Simulation summary

Within transition-state theory on RPBE//r²SCAN+rVV10, the reaction H* + H* → H2(g) (recombinative desorption) at neighbouring atoms of two dimers in one row (Ge-H and Ge-H) on otherwise clean Si(001)-2×1, with its top two layers of Ge (periodic surface cell, 2.36 nm²) (remark: r2SCAN+rVV10 missed its lab check on barriers; the reference surface relaxed to a lower form) is found to have a log10 k (k in s⁻¹) at 400 °C of 4.8, a log10 k (k in s⁻¹) at 600 °C of 6.8, a log10 k (k in s⁻¹) at 800 °C of 8.0 and a log10 k (k in s⁻¹) at 1000 °C of 8.9.

Within transition-state theory on rev-vdW-DF2//r²SCAN+rVV10, the reaction SiH2Cl* → SiH2* + Cl* (decomposition of an adsorbed fragment; the group's Cl moves to a surface Si atom that is two bonds from its site, and its Si atom bonds to a surface Si atom that is bonded to its site) at neighbouring atoms of two dimers in one row (Si-SiH2Cl and Si-Cl) on otherwise unpassivated Si(001)-(2×1) (periodic surface cell, 2.36 nm²) (remark: r2SCAN+rVV10 missed its lab check on barriers; a spin crossing wasn't calculated; its electronic state is in doubt) is found to have a log10 k (k in s⁻¹) at 400 °C of 8.1, a log10 k (k in s⁻¹) at 600 °C of 9.0, a log10 k (k in s⁻¹) at 800 °C of 9.6 and a log10 k (k in s⁻¹) at 1000 °C of 10.0.

Within transition-state theory on HSE06-D3(BJ)//r²SCAN+rVV10, the reaction O-H* + Si(nPr)Cl3 → O-SiCl3* + C3H8 (first ligand exchange) on α-cristobalite SiO2(101) with 4.9 single silanols per nm² (1.63 nm² cell) (remark: r2SCAN+rVV10 missed its lab check on barriers) is found to have a log10 of the rate coefficient in s⁻¹ for crossing the barrier out of the adsorbed state at 300 °C of -5.0 and a log10 of the rate coefficient in s⁻¹ for crossing the barrier out of the adsorbed state at 400 °C of -2.6.

Within transition-state theory on ωB97M-V//r²SCAN+rVV10, the reaction SiH2Cl2(g) → SiH2Cl* + Cl* (dissociative adsorption; SiH2Cl goes to the C atom and Cl to the Si atom) at the two atoms of one dimer (bare Si and bare C) on otherwise H-covered Si(001) with a (2×1) reconstruction (periodic surface cell, 2.36 nm²) (remark: r2SCAN+rVV10 missed its lab check on barriers) is found to have a log10 of the rate coefficient in s⁻¹ for crossing the barrier out of the adsorbed state at 800 °C of 11.6 and a log10 of the rate coefficient in s⁻¹ for crossing the barrier out of the adsorbed state at 1000 °C of 11.7.

The reaction O-H* + O-Hf(NMe2)3* → (O)2Hf(NMe2)2* + HNMe2 (later ligand exchange; following O-H* + Hf(NMe2)4 → O-Hf(NMe2)3* + HNMe2; the grafted Hf is bonded to two O of the surface) on hydroxylated m-HfO2(-111), OH_t = 2.3 nm⁻² and OH_br = 2.3 nm⁻² (t = terminal, br = bridging) (periodic surface cell, 1.31 nm²) was studied in transition-state theory on r²SCAN+rVV10 (remark: this method missed its lab check on barriers; the products lie above the transition state), where its log10 k (k in s⁻¹) at 100 °C equals -3.3, its log10 k (k in s⁻¹) at 200 °C equals 0.2, its log10 k (k in s⁻¹) at 300 °C equals 2.5 and its log10 k (k in s⁻¹) at 400 °C equals 4.1.